Within MACE-MPA-0+D3(BJ) (machine-learned potential), ZnAl₂ZrN₄ (Pm, monoclinic) is found to have a ΔE_f of -1.1 eV per atom.
Within LDA, PbSe₂ (Pnma, orthorhombic) (remark: doubtful: it includes the strain energy of another functional's geometry) is found to have a ΔE_f of -0.2 eV per atom.